First-principles data

We ran HSE06 hybrid DFT on a nearest-neighbor Ca_Al–Si_Al pair in sapphire (Al2O3) (charge +1, spin 1/2, about C1 symmetry, nucleus: Al with 6 O at 1.85 to 1.99 Å, 1.87 Å from the atom with the most spin) (remark: the isotropic part lacks core polarization) and found that its ²⁷Al principal hyperfine constant Aii (smallest in magnitude) is -10.4 MHz, its intermediate-magnitude principal value of the ²⁷Al hyperfine tensor is -12.4 MHz and its aluminum-27 A-tensor principal value with the largest magnitude is -13.0 MHz.
We ran HSE06 hybrid DFT on a nearest-neighbor Si_Al–N_i pair in wurtzite AlN in P6_3mc (charge -1, spin 1/2, about C1 symmetry, nucleus: Al with 4 N at 1.86 to 1.90 Å, 4.98 Å from the atom with the most spin) (remark: this charge is never the stable one; the isotropic part lacks core polarization) and found that its ²⁷Al principal hyperfine constant Aii (smallest in magnitude) is 24.3 MHz, its intermediate-magnitude principal value of the ²⁷Al hyperfine tensor is 24.3 MHz and its aluminum-27 A-tensor principal value with the largest magnitude is 27.5 MHz.